{"formula": "LiI", "sg": "Fm-3m", "lab value": "zone-centre TO phonon = 144 cm⁻¹ (NaCl structure)", "xc": "SCAN", "zone-center TO phonon frequency [cm^-1]": 124}
{"formula": "rocksalt tin monotelluride", "lab value": "zone-centre TO phonon = 3.2 meV (rock salt, 4 K)", "xc": "MS2", "zone-center TO phonon frequency [cm^-1]": 29.2}